formula  system  method  remark  apparent barrier (transition state vs. separated reactants) [eV]  surface reaction barrier starting from the adsorbed state [eV]  increase in TS energy caused by the inhibitor, relative to the uninhibited surface, each at its best site [eV]
a-HfO₂ (6.7 OH/nm²)  reaction O-H* + HfCp(NMe2)3 → O-Hf(C5H5)(NMe2)2* + HNMe2 (HfCp(NMe2)3 = (cyclopentadienyl)tris(dimethylamido)hafnium) at a full inhibitor layer of 1-hexyne (bound by BuCCH + OH* → C6H9* + H2O; 5.0 per nm²), less one molecule per cell,, 1.19 nm² cell  rev-vdW-DF2//r²SCAN+rVV10  not checked against measurements; from a constrained structure, not a true saddle; one patch of a glass that a learned potential made  3.06  3.75  4.46